## Ga₅InCu₂P₄S₄ (space group No. 121)
SOGGA11 results
energy of mixing from CuIn3P2S2 and CuGa3P2S2 in the P-4m2 structure: 13.90 meV/atom